Computed values

cubic Mo (Im-3m), under [210] uniaxial tensile stress by r2SCAN meta-GGA -> volume change (at 1% tensile strain) 0.4 %, volume change (at 2.5% tensile strain) 1.1 %, volume change (at 5% tensile strain) 2.2 %, volume change (at 7.5% tensile strain) 3.4 %, volume change (at 10% tensile strain) 4.4 %, volume change (at 12.5% tensile strain) 5.2 %
H-saturated Ge(100)-2×1 (two H per dimer, one on each Ge), band of the bend of GeH bonded to three Ge (2 modes per cell) at the reacting site before the step Ge-H* + SiMe3(NMe2) → Ge-NMe2* + SiHMe3, A_cell = 1.3 nm² by DFT (PBEsol) -> harmonic wavenumber (intensity-weighted mean) 527 cm-1